Within r2SCAN on HSE06 geometries, the point defect Siᵢ in β-Si₃N₄ (charge +3, spin 1/2, about Cs symmetry, nucleus: N with 3 Si at 1.76 to 1.80 Å, 2.29 Å from the atom with the most spin) (remark: in a test radical the isotropic part was over 25% off the all-electron value) is found to have a ¹⁴N Fermi contact hyperfine constant of 23.1 MHz and a ¹⁴N dipolar HFCC A_dip (A∥ = A_iso + 2A_dip) of 6.85 MHz.

The point defect v_Ga in Ga1 N1 (charge -2, spin 1/2, about Cs symmetry, nucleus: N with 3 Ga at 1.92 to 1.93 Å, with the most spin) was studied in DD-PBE0 on HSE06 geometries, where its ¹⁴N Fermi contact hyperfine constant equals 34.9 MHz, its ¹⁴N dipolar HFCC A_dip (A∥ = A_iso + 2A_dip) equals 37.6 MHz, its ¹⁴N quadrupole coupling constant e²qQ/h equals 3.89 MHz and its atomic spin population (Voronoi partitioning) equals 0.818 electrons.